Computed values

VFe3Mn2O8 [C2/m, #12] by r²SCAN+U -> cell volume per atom 14.5 Å^3/atom
TaNSe [P3m1, #156] by r²SCAN+rVV10 -> cell volume per atom 17.6 Å^3/atom